Computed values

When Co4NaCsAs4 (P4/mmm) is calculated with r2SCAN meta-GGA, the B_0 is 55 GPa.
When ZnBaGe (P-6m2) is calculated with r2SCAN meta-GGA, the net magnetization is 0.00 μB per atom.